Calculated properties

## Sn12CuAu6(10-11) surface in #148, 7.7 Å thick layer
r2SCAN results
workfunction: 4.3 eV